DFT results

## clean Cu(111) surface, reaction [C4H8S]H* + RuO4 → [C4H8S]ORuO2(OH)* at a full inhibitor layer of butanethiol (bound by BuSH → C4H9S* + ½ H2; 6.1 per nm²), slab cell with a surface area of 1.48 nm²
rev-vdW-DF2//r²SCAN+rVV10 results
remark: not checked against measurements; an unconfirmed saddle
transition-state energy (relative to the separated reactants): 0.48 eV

## C_i at the Σ17 (1 -5 5)/(-7 -1 1) asymmetric GB of bcc Mo, 61.9° misorientation, site ranked 54 of 64 by stability with a machine-learned interatomic potential (1 = most stable), 0.71 solute atoms/nm²
r2SCAN results
shortest C-Mo distance: 2.06 Å
Bader charge of the C solute: -1.47 e
Voronoi volume of the C solute: 10.9 Å³

## Fe in Im-3m, cleavage through a sheet of Ge on Fe sites in the (110) plane, 4.55 Ge per nm² or 1 per 4 primitive cells of the plane, neutral cell, cut between atomic planes 1.97 Å apart
RPBE on rescaled PBEsol geometries results
remark: not checked against measurements
change in the rigid work of separation per Ge atom (from the pure crystal's): -1.02 eV
peak traction (in rigid separation, estimated at PBEsol's peak opening): 27.0 GPa
relative change in the peak traction (from the pure crystal's, estimated at PBEsol's peak opening): -10.5 %

## first transition state for Sn–O bond cleavage in Sn(OH)3-OSn(OH)3 (SnO2 cluster model) by HCl in water, 3 further explicit waters, etchant at 1 mol/L, its parts already together, a path on which the metal first binds the new group; at this point: Sn-Cl forms and H transfer
B3LYP-D4/C-PCM results
Sn-O distance (bond to the leaving group): 2.150 Å
magnitude of the imaginary frequency: 74 cm-1
Sn-Cl distance (forming bond): 3.304 Å
angle between the forming bond and the bond to the leaving group: 70 degrees

## gas-phase reaction Si(CH2Ph)(NMe2)3 → Si(NMe2)3 + CH2Ph
CCSD(T)//PBE0-D3(BJ) results
bond dissociation enthalpy at 298 K: 338.2 kJ/mol

## neutral loss of NCO on electron ionization of gaseous Zn(NCO)2 (products: Zn(NCO)⁺ + NCO + 2 e⁻)
PBE0-D3(BJ)//ωB97X-D3(BJ) results
remark: not checked against measurements
thermochemical threshold energy at 0 K: 13.25 eV

## NiAl in Pm-3m, interstitial Cl, most stable position, Cl coordination: 2 Ni + 2 Al, Cl precursor: HCl, by-product: H2
r2SCAN results
remark: not checked against measurements; the small cell strains the interstitial, raising its energy
solution energy (without zero-point energy): 6.73 eV
solution energy (with zero-point energy): 6.75 eV

## C14 ScOs2
r²SCAN + spin-orbit coupling results
remark: not checked against measurements
product ρλ of resistivity and mean free path (constant mean free path, along a): 19.5 ×10⁻¹⁶ Ω m²
product ρλ of resistivity and mean free path (constant mean free path, along c): 7.08 ×10⁻¹⁶ Ω m²
product ρλ of resistivity and mean free path (constant mean free path, averaged over directions): 12.3 ×10⁻¹⁶ Ω m²

## SiO2/Si0.5Ge0.5(001) strained to Si, mean line of the regular Si atoms inside the Si0.5Ge0.5 in a stack
HSE06 ΔSCF results
remark: one small model of the interface; the alloy is an ordered stand-in
core-level Si 2p binding energy (from the valence band maximum of Si0.5Ge0.5, calibrated to one measured line): 99.67 eV

## wurtzite BeO in P63mc, Si on Be's site, charge +2, no free-carrier scattering, 1e20 defects/cm³, averaged over directions
PBEsol (partly with r²SCAN force constants) + T-matrix and Boltzmann transport results
remark: the same calculation in r2SCAN missed its lab check on dopants that give free carriers; the defect's scattering is probably a little low; the force constants are rough
lattice thermal conductivity at 300 K (free paths limited by boundaries to 20 nm): 43.9 W/(m K)
lattice thermal conductivity at 300 K (free paths limited by boundaries to 100 nm): 95.8 W/(m K)
lattice thermal conductivity at 300 K (free paths limited by boundaries to 1000 nm): 158 W/(m K)

## Ru(0001) with one hcp-bound O atom per four top-layer Ru atoms (2×2 periodicity), intact adsorbed BuSH, adsorbed at a surface density of 0.99 × 10¹⁴ per cm²
r²SCAN on r²SCAN+rVV10 geometries results
work function with the adsorbate: 4.16 eV

## (001)-(2×1) surface of Si with a Ge surface layer one atom thick, clean away from the reaction site, reaction SiHCl* → Si* + HCl(g) (elimination from an adsorbed fragment; the group's Cl leaves with one of its own H atoms) bridging the two atoms of one dimer (Ge and Ge), lateral cell area of 2.36 nm²
r²SCAN+rVV10 results
remark: not checked against measurements
activation barrier: 2.22 eV
reverse barrier (from an intermediate): 0.63 eV
overall barrier (largest rise from any state to a later one, desorption included): 2.35 eV